DFT results

Crystal, Space group, Functional, Computed band gap [eV]
Hf5O36SnSr24, "P-3, trigonal", r²SCAN0, 6.4
ordered CuGaTe1.5S0.5, "C2, monoclinic", HSE06 hybrid DFT, 1.4